{"compound": "CHC(O)NC_ads on ruthenium (10-15)", "method": "rev-vdW-DF2", "shortest bond from adsorbate C to surface Ru [Å]": 2.05, "shortest bond from adsorbate N to surface Ru [Å]": 2.19, "shortest bond from adsorbate O to surface Ru [Å]": 2.15, "longest C-N bond length within the adsorbate [Å]": 1.43, "C-C bond length within the adsorbate [Å]": 1.49, "C-H bond length within the adsorbate [Å]": 1.11}